DFT results

PET-OMat-S+D3(BJ) (machine-learned potential) predicts that In₄TeSe₂S [#6] (remark: without LO-TO splitting) has a maximum zone-center phonon frequency (no LO-TO splitting) of 269 cm-1. DFT (PBE) predicts that In2GaP2Sb [P3m1] (remark: without LO-TO splitting) has a maximum zone-center phonon frequency (no LO-TO splitting) of 310 cm-1. DFT (PBE) gives Al₃GaN₃P [#156] (remark: without LO-TO splitting) a maximum zone-center phonon frequency (no LO-TO splitting) of 717 cm-1. MACE-MPA-0+D3(BJ) (machine-learned potential) predicts that Ga₅InTe₅Se [#8] (remark: without LO-TO splitting) has a maximum zone-center phonon frequency (no LO-TO splitting) of 248 cm-1. PET-OMAD-S+D3(BJ) (machine-learned potential) gives AlGa₂PAs₂ [#156] (remark: without LO-TO splitting) a maximum zone-center phonon frequency (no LO-TO splitting) of 434 cm-1. DFT (PBE) gives MoWN₂ [#194] (remark: without LO-TO splitting) a maximum zone-center phonon frequency (no LO-TO splitting) of 613 cm-1. DFT (PBEsol) gives In₂Sc₃N₅ [#12] (remark: without LO-TO splitting) a maximum zone-center phonon frequency (no LO-TO splitting) of 579 cm-1. PET-OMAD-S (machine-learned potential) predicts that Ti2TaW3 [P3m1] (remark: without LO-TO splitting) has a maximum zone-center phonon frequency (no LO-TO splitting) of 290 cm-1. PET-OMat-S (machine-learned potential) gives NiFe₃B₂ [#42] (remark: without LO-TO splitting) a maximum zone-center phonon frequency (no LO-TO splitting) of 523 cm-1. MACE-MPA-0 (machine-learned potential) predicts that Al₃Ni₂Rh [#12] (remark: without LO-TO splitting) has a maximum zone-center phonon frequency (no LO-TO splitting) of 350 cm-1. MACE-MPA-0 (machine-learned potential) gives AlGa₄PAs₄ [#44] (remark: without LO-TO splitting) a maximum zone-center phonon frequency (no LO-TO splitting) of 389 cm-1. MEAM (force field) gives Ni₃Pd₂ [#71] (remark: without LO-TO splitting) a maximum zone-center phonon frequency (no LO-TO splitting) of 270 cm-1. DFT (PBE) predicts that Ti₂N₂O [#36] (remark: without LO-TO splitting) has a maximum zone-center phonon frequency (no LO-TO splitting) of 847 cm-1. DFT (PBE) gives CoCu2 [P-3m1] (remark: without LO-TO splitting) a maximum zone-center phonon frequency (no LO-TO splitting) of 236 cm-1. SevenNet-l3i5+D3(BJ) (machine-learned potential) predicts that GaIn₃Se₃S [#6] (remark: without LO-TO splitting) has a maximum zone-center phonon frequency (no LO-TO splitting) of 281 cm-1. MACE-MPA-0+D3(BJ) (machine-learned potential) predicts that Mo₄S₅SeTe₂ [#8] (remark: without LO-TO splitting) has a maximum zone-center phonon frequency (no LO-TO splitting) of 421 cm-1.